First-principles data

Within r²SCAN, ScZr4Ru5 [P4/mmm] is found to have an enthalpy of formation of -0.73 eV/atom.
Li2PdTeO6 [R3] was studied in r²SCAN, where its enthalpy of formation equals -1.34 eV/atom.
Within r2SCAN+rVV10, C20H15OPS2 [P-1, #2] is found to have an enthalpy of formation of -0.03 eV/atom.
MnNiRh3 [Pnma, #62] was studied in r²SCAN, where its enthalpy of formation equals -0.14 eV/atom.